ZnFe3(P2O7)2 in P21/c was studied in r2SCAN+U, where its volume per atom equals 10.8 Å3/atom.
VSbO4Se in P1, No. 1 was studied in r2SCAN+U+rVV10, where its formation energy equals -1.75 eV per atom.
Within r2SCAN meta-GGA, Ca2MnNbO6 in P1, No. 1 is found to have an energy by which the lowest altermagnetic ordering is favored over its best non-AM competitor of -59.9 meV per magnetic atom.
Within DFT (PBEsol), the FeCoB (111) surface in Fmmm, No. 69 is found to have a vacuum work function of 4.58 eV.
Hf2TiN4 in Pnma, No. 62 was studied in r2SCAN+rVV10, where its density equals 10.30 g/cc, its energy above the convex hull of competing phases equals 42 meV per atom and its energy of cohesion equals 7.20 eV per atom.
Ga4Si in C2/m, No. 12 was studied in r2SCAN meta-GGA, where its net spin moment equals 0.00 μB/atom.
Within HSE06 hybrid DFT, VO2F in Cc, No. 9 is found to have a calculated direct band gap of 2.86 eV.
β-Mn-type Mo3Al2C was studied in r2SCAN+DMFT at 600 K with a fixed double counting, where its magnetic-ion PDOS normalized to the total DOS at the poorer DMFT gap edge (0 when the gap is absent or determined by a wide band) equals 0.00 %.
Within r2SCAN meta-GGA, Mn4Ni3Cu8Al in P4/mmm, No. 123 (remark: the magnetic order is undecided) is found to have a maximum local magnetic moment of 3.76 Bohr magnetons, a magnetization of 0.00 T, a magnitude of the spin polarization at the Fermi level of 0.00 % and an energy by which FM order is favored over the best competing order of -4 meV per magnetic atom.
Within DFT (PBEsol), ilmenite-type NaNbO3 in R-3 is found to have a net spin moment of 0.00 μB/atom.
InGaSbSe in P-3m1, No. 164 was studied in r2SCAN+rVV10, where its bulk elastic modulus equals 38 GPa.
Ru2WReO8 in Pnn2, No. 34 was studied in r2SCAN meta-GGA, where its bulk elastic modulus equals 244 GPa.
Nd2MgTiO6 in P21/c, No. 14 was studied in r2SCAN meta-GGA, where its shear modulus G equals 92 GPa and its E-modulus equals 234 GPa.
Fe3Pd2Pt in P4/mmm, No. 123 was studied in r2SCAN meta-GGA, where its magnetocrystalline anisotropy field from self-consistent r2SCAN calculations equals 5.8 T, its hardness parameter κ from self-consistent r2SCAN calculations equals 1.39, its theoretical maximum BH product from self-consistent r2SCAN calculations equals 449 kJ/m³ and its magnetization μ_0M (r2SCAN) equals 1.50 T.
Within r2SCAN meta-GGA, LiNiCr4S8 in F-43m is found to have a maximum local magnetic moment of 2.66 Bohr magnetons and a magnetization of 0.43 T.
Within r2SCAN meta-GGA, FeAlGe2 in P4/nmm, No. 129 is found to have a volume per atom of 16.2 Å3/atom.